DFT results

Li2SrIr3 (P6/mmm) by DFT-r2SCAN → volume per atom 17.0 Å³/atom
Cr2O5 (I213) by r2SCAN+U → volume per atom 27.3 Å³/atom